Calculated properties

| Formula | Space group | System | Theory | Remark | Result |
|---|---|---|---|---|---|
| BiRuMnP3 | Pm, monoclinic | - | MACE-MPA-0 (machine-learned potential) | - | transverse elastic wave velocity in the polycrystal 2.527 km s⁻¹; θ_D^el 328.6 K |
| AcCsSSe | R3m, rhombohedral | (11-20) face, 8.9 Å slab | LAK | doubtful: it includes the strain energy of another functional's geometry | surface energy σ 0.57 J/m^2 |
| ZnCd2S3 | P6_3mc, hexagonal | (10-10) face, 10.4 Å slab | HSE06 | - | surface energy σ 0.34 J/m^2 |
| Rh2HgPdO6 | Cmmm, orthorhombic | Cl-on-O substitution (2-fold site), 1 out of 18 | HSE06 | - | energy of substitution 0.99 eV |
| Ga6Fe6Y | Immm, orthorhombic | neutral Fe antisite on the Ga site (site 2 of 3), 26 atoms/cell | SOGGA | - | mean density of states in a window of roughly ±0.4 eV centred on E_F 0.635 states/eV per atom; spin polarisation of the electronic states near the Fermi level -26.62 %; net spin magnetization integrated over the cell 23.86 Bohr magnetons; largest local magnetic moment (spin contribution) 2.623 Bohr magnetons |
| HgCu2GeS2Te2 | Fmm2, orthorhombic | Zn-on-Cu substitution, 1 out of 8 | r2SCAN-L | doubtful: it includes the strain energy of another functional's geometry | energy of substitution -0.29 eV |
| NbTiCAs | P-3m1, trigonal | B-on-C substitution (next to 6 Nb), 1 out of 8 | PBEsol | - | energy of substitution 0.16 eV |
| V5Si | Cmmm, orthorhombic | (010) face, 6.1 Å slab | PBEsol | - | surface energy σ 3.20 J/m^2 |
| Na6P2SbSe7 | Cm | middle pair | HSE06 | doubtful: it includes the strain energy of another functional's geometry | defect pairing energy (negative when pairing is favourable) -0.521 eV |
| CeRuSi3 | I4mm | (100) surface, 8.3 Å film | HSE06 | - | vacuum work function 4.19 eV |
| NbYAsO | P4/nmm, tetragonal | (100) face, 3.9 Å slab | HSE06 | - | mean density of states in a window of roughly ±0.2 eV centred on E_F 0.258 states/eV per atom |
| CuAuPt4Co2 | P4mm, tetragonal | - | PBEsol | - | second-order elastic constant C13 194.0 GPa; second-order elastic constant C33 290.3 GPa; second-order elastic constant C44 86.97 GPa; largest local magnetic moment (spin contribution) 1.957 Bohr magnetons; Poisson's ratio (Voigt–Reuss–Hill average) 0.346 |
| Hf4GaAlN2 | P-6m2 | neutral Ga-on-Al antisite, 32-atom cell | r2SCAN | - | mean radial displacement of the defect's first coordination shell (positive outward) -0.006 Å; maximum atomic displacement in the host lattice 0.016 Å |
| Na2H4AlO4Cl | P4/nmm | N substituting for O, 1 in 16 | evGW0@r2SCAN | doubtful | calculated width of the largest electronic gap close to E_F 5.857 eV |
| Cu2CaP2 | I4/mmm, tetragonal | - | PBEsol | - | mean density of states in a window of roughly ±0.4 eV centred on E_F 0.303 states/eV per atom |
| CoMgO3 | R-3, rhombohedral | (0001) face, 13.5 Å slab | HSE06 | - | largest local magnetic moment (spin contribution) 1.045 Bohr magnetons |
| skutterudite IrP3 | - | Sn-on-P substitution, 1 out of 24 | r2SCAN | - | a-axis lattice constant 8.097 Å; average distance from the dopant site to its 4 nearest neighbors 2.510 Å; lattice volume change on a per-atom basis 2.024 % |
| La4Sr3O9 | R3, rhombohedral | neutral Sr antisite on the La site (site 2 of 4), 32 atoms/cell | PBEsol | - | net spin magnetization integrated over the cell 0.901 Bohr magnetons; largest local magnetic moment (spin contribution) 0.116 Bohr magnetons |
| Co2CrW | P4/mmm, tetragonal | - | r2SCAN-L | - | mean density of states in a window of roughly ±0.4 eV centred on E_F 0.903 states/eV per atom |
| CaCs2I3Cl | Immm, orthorhombic | - | WC | doubtful: the cell and its end members may not have kept one structure | enthalpy of mixing ΔH_mix from the I4/mmm end members Cs2CaI4 and Cs2CaCl4 -13.22 meV atom⁻¹ |
| AlZnSc2 | P4/mmm, tetragonal | (110) face, 9.3 Å slab | PBEsol | - | vacuum work function 3.83 eV |
| Cd4SeS3 | Amm2, orthorhombic | - | BLYP | doubtful: it includes the strain energy of another functional's geometry | formation energy per atom -0.66 eV per atom |
| Cd4Mg2Se5Te | P1, triclinic | P-on-Se substitution (site 5 of 5), 1 out of 20 | r2SCAN | - | a-axis lattice constant 4.349 Å; unit-cell parameter b 7.544 Å; c-axis lattice parameter 11.46 Å; average distance from the dopant site to its 4 nearest neighbors 2.508 Å; lattice volume change on a per-atom basis -0.431 % |
| PtIr5Sc6 | Cmmm, orthorhombic | - | vdW-DF2 | - | mean density of states in a window of roughly ±0.4 eV centred on E_F 0.410 states/eV per atom |